Simulation summary

| Compound | Case | Functional | Remark | Normalised weight w_O at the valence band edge | Ti character of the CBM | O character of the CBM | Sb character of the CBM |
|---|---|---|---|---|---|---|---|
| TiO2 in the rutile structure with Ti partially replaced by Zn and Sb (2 and 4, respectively, in 12 formula units) | lowest arrangement found, stress-free, space group Cmmm | r2SCAN+rVV10 | not checked against measurements | 0.99 | 0.66 | 0.16 | 0.16 |